The initial uptake of (1-ethyl-1,4-cyclohexadiene)(ethylbenzene)ruthenium after the inhibitor acetic acid (100 Pa; a full layer wherever it stays) on bare TiN(100) surface relative to an amorphous Si3N4 surface with NH2 and NH densities of 4.3 and 4.3 nm⁻² (precursor partial pressure 10 Pa) was studied in transition-state theory on r2SCAN+rVV10 (no better than guessing on published processes) (remark: this method missed its lab check on sticking probabilities; first steps on ideal surfaces, not a film's selectivity; one patch of a glass that a learned potential made; the slab has a lower form; this approach missed its lab check on selectivity; uptake on Si3N4 is rough; uptake on TiN(100) may be too low), where its lg of the uptake rate on TiN(100) relative to that on Si3N4, at 150 °C equals -32.8, its lg of the uptake rate on TiN(100) relative to that on Si3N4, at 250 °C equals -26.9 and its lg of the uptake rate on TiN(100) relative to that on Si3N4, at 350 °C equals -22.8.